Calculated properties

When a 5-atom Ru cluster on monolayer 1T-PtSe2 (lowest form found, unreacted with the surface) is calculated with PBEsol (remark: the same calculation in r2SCAN+rVV10 missed its lab check; rests on an intact structure that is metastable against reacting with the surface), the average adatom–adatom binding energy per atom of the cluster, isolated-adatom reference (positive = attractive) is 1.06 eV, the detachment energy of one atom to an isolated adatom is 1.36 eV, the excess energy per atom relative to the bulk metal is 2.74 eV and the cluster binding energy per atom with respect to atoms in vacuum (> 0 if bound) is 5.03 eV.
When a C atom (in C5H8O2; bonded to 3 H and C; one of 2 alike) of reacted acetylacetone (enol) (turned into C6H11O2 (with CH3 from the slab, on Si)) on α-cristobalite SiO2(101) surface with 2.4 OSi(CH3)3 and 2.4 OH groups per nm² (coverage 0.61 × 10¹⁴ cm⁻²) is calculated with PBEsol ΔSCF on r2SCAN+rVV10 geometries (remark: its lab check passed, but had no case like this; one of several forms of this termination; other products may be lower), the C 1s XPS binding energy referred to the vacuum level of the surface before adsorption and calibrated to a single measured peak is 289.33 eV.
When the reaction [C6H5N]H* + MoO2Cl2 → [C6H5N]MoO2Cl* + HCl at a full inhibitor layer of aniline (bound by aniline + OH* → C6H6N* + H2O; 2.7 per nm²), less one molecule per cell, on amorphous MoO3 slab with a surface OH density of 4.1 per nm², modeling the native oxide on molybdenum (surface cell area 1.46 nm²) is calculated with rev-vdW-DF2//r2SCAN+rVV10 (remark: not checked against measurements; a structure isn't fully relaxed; from a constrained structure, not a true saddle; one patch of a glass that a learned potential made), the apparent activation energy relative to the separated reactants is 0.68 eV and the activation energy from the adsorbed state is 1.56 eV.
When an O atom (bonded to 1 Ga and 2 Zn; 2.60 Å from the defect) at an O vacancy holding two H (charge +2; as one H on metal and a hydroxyl; the missing O was bonded to 4 Zn; nearest metals Zn at 2.1 Å, Zn at 2.2 Å, Zn at 2.3 Å, Zn at 2.8 Å and Zn at 3.7 Å) in amorphous ternary oxide containing gallium and zinc in a mole ratio of 1 to 5 is calculated with HSE06 on r2SCAN geometries (remark: such values missed their lab check; a learned potential made the glass), the ¹⁷O quadrupole coupling C_Q (eQV_zz/h) is 4.53 MHz.